First-principles data

crystal & symmetry & theory & remark & energy of mixing from Ni3O4 and Pd3O4 in the Cmmm structure [meV/atom] \\
\hline
Ni2PdO4 & Cmmm & PBEsol & not the ground state; doubtful: the cell and its end members may not have kept one structure & 75.14 \\